Computed values

r2SCAN run on NbTiSi (niobium titanium silicide) (space group #139), at the lattice parameters of HfTiSi finished: average DOS within approximately ±0.2 eV of the Fermi level = 0.686 states/eV per atom
r²SCAN+SOC run on Mo4CuAl3 intermetallic (space group #156) finished: average DOS within approximately ±0.2 eV of the Fermi level = 0.714 states/eV per atom
PBEsol run on Ti4Ni3 intermetallic (space group #191) finished: average DOS within approximately ±0.2 eV of the Fermi level = 0.990 states/eV per atom, VRH shear modulus G = 84.93 GPa, Young's modulus (Voigt–Reuss–Hill average) = 218.3 GPa, elastic modulus C11 = 326.4 GPa, elastic modulus C12 = 102.5 GPa, elastic modulus C13 = 97.65 GPa
MGGAC run on beta1-Cu3Al (space group Fm-3m), +2% biaxial strain in the (111) plane finished: average DOS within approximately ±0.2 eV of the Fermi level = 0.261 states/eV per atom, average band velocity magnitude at E_F = 12.08 10⁵ m/s